First-principles data

PBE run on trigonal Ge2SbGaTe5 (P3m1) (remark: doubtful: it includes the strain energy of another functional's geometry) finished: formation energy = -0.14 eV/atom
PET-OMat-S (machine-learned potential) run on TaN (P63mc) finished: formation energy = -0.75 eV/atom [experimental value: TaN (phase not stated): formation enthalpy -58.2 kcal/mol (298 K)]
PET-OMat-S (machine-learned potential) run on Sn5Ge2Si5 (P3m1) finished: formation energy = 0.19 eV/atom
LDA run on monoclinic ordered In0.5Ga0.5P0.5As0.5 (Cm) finished: formation energy = -0.26 eV/atom
optB86b-vdW run on tetragonal ordered Sn0.625Ge0.375O (P4mm), P4mm order with 50% unlike pairs (remark: doubtful: it includes the strain energy of another functional's geometry) finished: formation energy = -1.40 eV/atom
r²SCAN run on hexagonal indium gallium aluminum phosphide (InGaAlP3) (P6_3mc) finished: formation energy = -0.51 eV/atom
r²SCAN run on Al3As2Sb (I-4m2) (remark: doubtful: it includes the strain energy of another functional's geometry) finished: formation energy = -0.49 eV/atom
PBEsol run on CoNiAu2Sn4 (P2/m) finished: formation energy = -0.24 eV/atom
vdW-DF-cx run on tetragonal TaGeSi (I4mm) (remark: doubtful: it includes the strain energy of another functional's geometry) finished: formation energy = -0.30 eV/atom
r2SCAN+D3(BJ) run on orthorhombic Na3SbAs2Br2 (Fmm2) (remark: doubtful: it includes the strain energy of another functional's geometry) finished: formation energy = -0.78 eV/atom
PBE run on BaAl2SnO6 (R32) finished: formation energy = -2.26 eV/atom
MACE-MPA-0 (machine-learned potential) run on CSi3O8 (Cmmm) finished: formation energy = -1.83 eV/atom
PET-OMat-S (machine-learned potential) run on hexagonal niobium molybdenum nitride (Nb3MoN4) (P-6m2) finished: formation energy = -0.95 eV/atom
r2SCAN+D3(BJ) run on cubic ordered InSb0.75P0.25 (P-43m) (remark: doubtful: it includes the strain energy of another functional's geometry) finished: formation energy = -0.21 eV/atom
PBE run on hexagonal Sb2InP3 (P-6m2) finished: formation energy = 0.21 eV/atom
r2SCAN+rVV10 run on orthorhombic Pt2NiAg2Cu7 intermetallic (Pmm2) finished: formation energy = -0.01 eV/atom